Computed values

optB86b-vdW gives a neutral iodine monovacancy (site 2 of 2) in SnI2O6F2 in P2_1, #4 (44-site supercell) a total spin moment per cell of 1 μB and a highest spin magnetic moment among all atomic sites of 0.353 μB.

DFT (r2SCAN) gives Ta substituting for Sn in ZnSnSb2 in I-42d (1 in 8) a total spin moment per cell of 1 μB and a highest spin magnetic moment among all atomic sites of 0.641 μB.

MS0 predicts that Cs6Li9S2Br13 in P1 (far pair) has a total spin moment per cell of 2 μB and a highest spin magnetic moment among all atomic sites of 0.469 μB.

DFT (r2SCAN) gives substitutional chlorine on the oxygen site in LaVO4 in I4_1/a, #88 (Cl doping level: 6.25%) a total spin moment per cell of 1 μB and a highest spin magnetic moment among all atomic sites of 0.746 μB.

HSEsol predicts that Ni substituting for Ga in wurtzite GaP in P63mc (1 in 18) (remark: doubtful) has a total spin moment per cell of 3 μB and a highest spin magnetic moment among all atomic sites of 1.220 μB.

TASK predicts that Sb substituting for Si (site 2 of 2) in HfSiC2 in P63mc (1 in 12) has a total spin moment per cell of 1 μB and a highest spin magnetic moment among all atomic sites of 0.081 μB.

r2SCAN+rVV10 gives a neutral nitrogen monovacancy (site 2 of 5) in ordered Sc0.2In0.8N in Cm, #8 (30-site supercell) a total spin moment per cell of 0.954 μB and a highest spin magnetic moment among all atomic sites of 0.076 μB.

hybrid DFT (HSE06) predicts that substitutional titanium on the iron site in Fe2O3 in R-3c, #167 (1 of 16 replaced) has a total spin moment per cell of 54 μB and a highest spin magnetic moment among all atomic sites of 4.117 μB.

DFT (LDA) predicts that substitutional potassium on the strontium site (site 3 of 3) in SrSiO3 in P-1, #2 (1 of 6 replaced) has a total spin moment per cell of 0.999 μB and a highest spin magnetic moment among all atomic sites of 0.193 μB.

PBE0 predicts that a neutral gallium monovacancy (site 4 of 4) in Ga3As2Sb in R3, #146 (24-site supercell) (remark: doubtful: the moment doesn't fit the electron count, so bands are partly filled on this k-mesh) has a total spin moment per cell of 0.750 μB and a highest spin magnetic moment among all atomic sites of 0.137 μB.

AM05 gives neutral interstitial manganese in Cs2LiMnH6 in P-3, #147 (30-site supercell) a total spin moment per cell of 9 μB and a highest spin magnetic moment among all atomic sites of 3.541 μB.

r2SCAN+D3(BJ)-ATM predicts that substitutional tantalum on the copper site in delafossite CuAlO2 in R-3m, #166 (Ta doping level: 6.25%) has a total spin moment per cell of 2 μB and a highest spin magnetic moment among all atomic sites of 0.583 μB.

rVV10 gives substitutional tantalum on the polonium site in PoSbBr in P3m1, #156 (1 of 9 replaced) (remark: doubtful: the moment doesn't fit the electron count, so bands are partly filled on this k-mesh) a total spin moment per cell of 0.504 μB and a highest spin magnetic moment among all atomic sites of 0.167 μB.

DFT (r2SCAN) gives substitutional arsenic on the sulfur site (site 6 of 8) in ordered Cd0.125Zn0.875S in Pm, #6 (1 of 16 replaced) (remark: doubtful) a total spin moment per cell of 0.333 μB and a highest spin magnetic moment among all atomic sites of 0.109 μB.

r2SCAN+rVV10 predicts that a neutral arsenic monovacancy in H2MnAsO5 in C2/c, #15 (36-site supercell) (remark: not the ground state) has a total spin moment per cell of 11 μB and a highest spin magnetic moment among all atomic sites of 2.745 μB.

DFT-PBEsol predicts that a neutral Ni vacancy in ScPd2Ni in P4/mmm (32-atom cell) (remark: doubtful) has a total spin moment per cell of 1.844 μB.

r2SCAN+rVV10 predicts that Bi substituting for Se in Mg2SeTe in R3m (1 in 16) has a total spin moment per cell of 1 μB and a highest spin magnetic moment among all atomic sites of 0.330 μB.

DFT (r2SCAN) gives Cd substituting for In in InGaS3 in P61 (1 in 6) a total spin moment per cell of 1 μB and a highest spin magnetic moment among all atomic sites of 0.235 μB.

DFT (LDA) gives substitutional iodine on the chlorine site (3-fold site) in Na2Mn3Cl8 in R-3m, #166 (1 of 16 replaced) a total spin moment per cell of 30 μB and a highest spin magnetic moment among all atomic sites of 4.309 μB.

DFT-PBEsol predicts that the neutral hydrogen interstitial in V2O5 in Fdd2, #43 (28-site supercell) has a total spin moment per cell of 1 μB and a highest spin magnetic moment among all atomic sites of 0.434 μB.

DFT (LDA) gives substitutional bromine on the sulfur site (next to 2 Te and 1 Zr) in a sheet of ZrTeS4 (1 of 48 replaced) a total spin moment per cell of 0.961 μB and a highest spin magnetic moment among all atomic sites of 0.148 μB.

r2SCAN+D3(BJ)-ATM predicts that substitutional cadmium on the tin site in Sr2SnO4 in P4_2/ncm, #138 (1 of 4 replaced) (remark: doubtful: the moment doesn't fit the electron count, so bands are partly filled on this k-mesh) has a total spin moment per cell of 1.875 μB and a highest spin magnetic moment among all atomic sites of 0.320 μB.

r2SCAN+D4 predicts that substitutional antimony on the selenium site (site 1 of 4) in ordered Mg0.25Cd0.75Se in P3m1, #156 (1 of 16 replaced) (remark: doubtful: the moment doesn't fit the electron count, so bands are partly filled on this k-mesh) has a total spin moment per cell of 0.778 μB and a highest spin magnetic moment among all atomic sites of 0.249 μB.

DFT (r2SCAN) gives Bi substituting for Te in SrAgTeF in P4/nmm (1 in 8) (remark: doubtful) a total spin moment per cell of 0.333 μB and a highest spin magnetic moment among all atomic sites of 0.093 μB.

TASK gives a neutral indium monovacancy in In2SnMoO8 in Cmmm, #65 (24-site supercell) a total spin moment per cell of 3 μB and a highest spin magnetic moment among all atomic sites of 0.706 μB.

DFT (r2SCAN) gives substitutional carbon on the oxygen site in reidite (ZrSiO4) in I4_1/a, #88 (1 of 16 replaced) a total spin moment per cell of 2 μB and a highest spin magnetic moment among all atomic sites of 0.936 μB.

DFT-PBEsol predicts that a neutral potassium monovacancy in KH8N3 in C222_1, #20 (48-site supercell) has a total spin moment per cell of 1 μB and a highest spin magnetic moment among all atomic sites of 0.081 μB.

DFT-PBEsol gives substitutional arsenic on the germanium site in spinel Ni2GeO4 (1 of 4 replaced) a total spin moment per cell of 15.04 μB and a highest spin magnetic moment among all atomic sites of 1.522 μB.

r2SCAN+D3(BJ) gives a neutral germanium monovacancy in half-Heusler NbIrGe (48-site supercell) a total spin moment per cell of 2 μB and a highest spin magnetic moment among all atomic sites of 0.138 μB.

DFT (r2SCAN) predicts that a neutral V vacancy in a sheet of VSe2 (36-atom cell) has a total spin moment per cell of 11 μB and a highest spin magnetic moment among all atomic sites of 1.206 μB.

DFT (r2SCAN) predicts that substitutional nitrogen on the oxygen site (site 4 of 4) in UCu2P2O10 in C2/m, #12 (1 of 20 replaced) has a total spin moment per cell of 1 μB and a highest spin magnetic moment among all atomic sites of 0.716 μB.

DFT (LDA) gives substitutional chromium on the selenium site (site 1 of 2) in gamma-GaSe (1 of 14 replaced) a total spin moment per cell of 4 μB and a highest spin magnetic moment among all atomic sites of 3.409 μB.